formula & symmetry & case & functional & result \\
\hline
Cr$_{3}$N$_{2}$ & I4/mmm, No. 139 & double counting: following, bands: r2scan, kelvin: 600 & r2SCAN+DMFT at 600 K & resistivity's change with a tenth of the assumed scattering rate 9 %; paramagnet's power factor at 600 K by DMFT 0.2 μW/(cm K²); paramagnet's electronic thermal conductivity at 600 K by DMFT 11.2 W/(m K) \\
Fe2AlGe2 & P-4c2 & double counting: fixed, bands: r2scan, kelvin: 600 & r2SCAN+DMFT at 600 K with a fixed double counting & resistivity's change with a tenth of the assumed scattering rate 33 %; paramagnet's electronic thermal conductivity at 600 K by DMFT 5.6 W/(m K) \\
Al$_{3}$Mn$_{4}$Si$_{5}$ & P4mm, No. 99 & double counting: fixed, bands: r2scan, kelvin: 600 & r2SCAN+DMFT at 600 K with a fixed double counting & resistivity's change with a tenth of the assumed scattering rate 56 % \\
ThMn2Fe2P12 & C2/m & double counting: fixed, bands: r2scan, kelvin: 600 & r2SCAN+DMFT at 600 K with a fixed double counting & resistivity's change with a tenth of the assumed scattering rate 33 %; paramagnet's electronic thermal conductivity at 600 K by DMFT 3.0 W/(m K) \\